First-principles data

[r2SCAN+rVV10] monoclinic Y2BrCl5 (Pm): formation energy = -2.59 eV atom⁻¹